Simulation summary

| Crystal | Symmetry | System | Method | Remark | Result |
|---|---|---|---|---|---|
| (11-20) trigonal Ga2Ni2LaMg surface | P-3m1 | 6.3 Å film | HSE | doubtful: it includes the strain energy of another functional's geometry | specific surface energy 1.29 J m-2 |
| AgSn2InTe4 | P2/m | neutral Ag interstitial, 32-atom cell, from the pure elements | r²SCAN | - | defect formation enthalpy ΔH_f 1.05 eV |
| trigonal Al2W3Zr3C4 | P3m1 | neutral tungsten-on-zirconium antisite defect (WZr) (site 3 of 3), 48-atom cell, from the pure elements | r2SCAN+rVV10 | - | defect formation enthalpy ΔH_f 2.89 eV |
| tetragonal YMgGe | I4/mmm | antimony substituting for germanium (SbGe), 1 in 10 | PET-MAD-S 1.6 (machine-learned potential) | - | substitutional energy -0.46 eV |